amorphous ZrO2 layer between (001)-oriented TiN electrodes with an additional 5.2 oxygen atoms per square nanometre, Ti atom (bonded to 6 N at 1.78 to 2.40 Å; bonded to the added N; in the electrode's outer plane) at N on O's site (2.0 Å into the amorphous ZrO2 from the electrode's outer plane) in a stack by r²SCAN ΔSCF (remark: atoms' shifts narrowly missed their lab check; one small model of the interface) => Ti 2p binding energy shift with respect to the same atom without the defect -0.45 eV
tetragonal strontium titanium oxide, lanthanum–vacancy complex (La_Sr–V_O), charge +3, on the O site with 2 Ti at 1.96 Å and 4 Sr at 2.67 to 2.85 Å, atom: Ti with 5 O at 1.78 to 1.95 Å, 2.1 Å from the defect by HSE06 ΔSCF on r²SCAN geometries (remark: such values missed their lab check, which had only other elements) => Ti 2p BE shift vs. pristine crystal -0.31 eV
rutile titania [P4_2/mnm], platinum incorporated on the titanium sublattice (Pt_Ti), charge 0, atom: Ti with 6 O at 1.93 to 1.98 Å, 3.6 Å from the defect by r²SCAN ΔSCF (remark: such values missed their lab check, which had only other elements) => Ti 2p BE shift vs. pristine crystal -0.09 eV, Ti 2p initial-state CLS vs. defect-free bulk -0.07 eV, core-hole screening component of the titanium 2p XPS chemical shift vs. the defect-free crystal -0.02 eV
amorphous HfO2 and amorphous SiO2 between TiN(001) electrodes with 1.7 more O per nm², Ti atom (bonded to 5 N at 1.99 to 2.16 Å and 1 F at 2.25 Å; bonded to the added F; in the electrode's outer plane against the amorphous HfO2) at F on O's site (2.1 Å into the amorphous HfO2 from the electrode's outer plane) in a stack by r²SCAN ΔSCF (remark: atoms' shifts narrowly missed their lab check; one small model of the interface; the stack has a lower, rebuilt form) => Ti 2p binding energy shift with respect to the same atom without the defect -0.27 eV
4H-SiC [P63mc], F on C's site next to Ti on Si's site, 4H polytype, charge -1, on the C site with 4 Si at 1.89 Å and the Si site with 4 C at 1.89 to 1.90 Å, atom: Ti with 3 C at 2.00 to 2.13 Å and 1 F at 2.04 Å, part of the defect by HSE06 ΔSCF on r²SCAN geometries (remark: such values missed their lab check, which had only other elements; less sure, as charge may have moved towards the hole) => Ti 2p XPS chemical shift vs. Ti on the Si site (q = 0) -1.39 eV
amorphous HfO2 between TiN(001) electrodes, Ti atom (bonded to 5 N at 1.98 to 2.17 Å and 1 F at 2.03 Å; bonded to the added F; in the electrode's outer plane) at interstitial F (1.7 Å into the amorphous HfO2 from the electrode's outer plane) in a stack by LAK ΔSCF on r²SCAN geometries (remark: atoms' shifts narrowly missed their lab check; one small model of the interface; the stack has a lower, rebuilt form; includes a wider rearrangement of the stack; atoms move off their sites) => Ti 2p binding energy shift with respect to the same atom without the defect -0.06 eV
HfSiO4 [I41/amd], La on Hf's site next to Ti on Hf's site, charge -1, atom: Ti with 8 O at 1.96 to 2.69 Å, part of the defect by r²SCAN ΔSCF (remark: such values missed their lab check, which had only other elements) => Ti 2p XPS chemical shift vs. Ti on the Hf site (q = 0) -0.28 eV, initial-state component of the Ti 2p XPS chemical shift, referenced to titanium substituting for hafnium in the 0 charge state -0.35 eV, core-hole screening contribution to the Ti 2p binding-energy shift with respect to substitutional Ti_Hf with charge 0 0.07 eV
(001)-oriented monoclinic HfO2 between (001)-oriented Ti3AlC electrodes, Ti atom (bonded to 1 O at 2.15 Å, 1 C at 2.15 Å, 1 B at 2.23 Å and 2 Al at 2.78 to 2.88 Å; bonded to the added B; in the electrode's outer plane) at interstitial B (0.6 Å outside the electrode's outer plane) in a stack by LAK ΔSCF on r²SCAN geometries (remark: atoms' shifts narrowly missed their lab check; one small model of the interface; the stack's own moments are left out) => Ti 2p binding energy shift with respect to the same atom without the defect -0.01 eV
monoclinic hafnium dioxide, calcium–titanium complex (Ca_Hf–Ti_Hf), charge -2, atom: Ti with 7 O at 1.78 to 2.56 Å, part of the defect by HSE06 ΔSCF on r²SCAN geometries (remark: such values missed their lab check, which had only other elements) => Ti 2p XPS chemical shift vs. Ti on the Hf site (q = 0) -0.62 eV